r2SCAN meta-GGA predicts that an In atom (with a share of the trapped electrons; neighbours O at 2.09, 2.09 and 2.15 Å; nearest metal Ga at 2.62 Å; 3.93 Å from the defect) at interstitial H (charge -1; as a hydroxyl; nearest metals Ga at 2.2 Å, In at 2.5 Å, Zn at 2.6 Å, Ga at 2.7 Å and Ga at 2.8 Å) in amorphous InGaZnO4 (cooled at 3 K/ps) (remark: not checked against measurements; a learned potential made the glass; it may ionize in a larger cell; metals trap two of the electrons, and in HSE06 such forms are almost never as stable as charge +1; includes a lasting rearrangement of the glass; without the cell's charged background, about 0.2 eV higher per unit of positive charge; with the core hole its sign may differ) has an In 1s XPS binding energy shift (initial-state approximation) referenced to the mean of all In sites in the defect-free film of -0.10 eV and an initial-state chemical shift of the In 1s XPS binding energy from the same atom's defect-free value of -0.50 eV.